When the (010) surface of Ga2AlAsSb2 (space group Imm2) (8.6 Å film) is calculated with PBE+D3(BJ), the ionisation energy is 4.64 eV.
When a (0 1 0)-oriented surface of O4 Si1 Sn1 (space group Cmmm, #65) (9.7 Å thick) is calculated with DFT-PBE, the ionisation energy is 6.97 eV.